DFT results

Formula; Space group; Functional; Result
Fe7Ga; Fm-3m, #225; PBEsol+SOC; "DOS near EF (about ±0.2 eV) 0.961 states/eV per atom; largest on-site spin moment 2.440 μ_B; largest absolute orbital contribution to an atom's magnetic moment 0.082 μ_B"
ZnTaN2; I41/amd, #141; r²SCAN+SOC; DOS near EF (about ±0.2 eV) 0.208 states/eV per atom
Nb4Ta3Mo2; P-3m1; r2SCAN meta-GGA; DOS near EF (about ±0.2 eV) 0.993 states/eV per atom
HfZrCN; P-6m2; BLYP; DOS near EF (about ±0.2 eV) 0.249 states/eV per atom